{"formula": "GaAs", "case": "Cr_Ga, charge 0, spin 3/2, about C3v symmetry, nucleus: As with 4 Ga at 2.45 Å, 6.14 Å from the atom with the most spin, mean of 3 alike", "xc": "DD-PBE0 on HSE06 geometries", "remark": "the isotropic part lacks core polarization", "⁷⁵As isotropic hfcc [MHz]": 9.64, "⁷⁵As anisotropic HFCC (A∥ − A_iso)/2 [MHz]": 0.34}